Crystal & System & Theory & Remark & Al 2p3/2 core-level shift with respect to the substrate line [eV] \\
\hline
hydroxylated α-Al2O3(0001), with 15.3 bridging OH per nm² & Al atom (in C4H10AlO; bonded to O and C, and to 3 O of the surface) of the adsorbed product of the step O-H* + AlMe2(OiPr) → O-AlMe(OiPr)* + CH4, coverage 0.73 per nm² & HSE06 ΔSCF on r2SCAN+rVV10 geometries & its lab check passed, but had no case like this; the product may have lower forms & 0.05 \\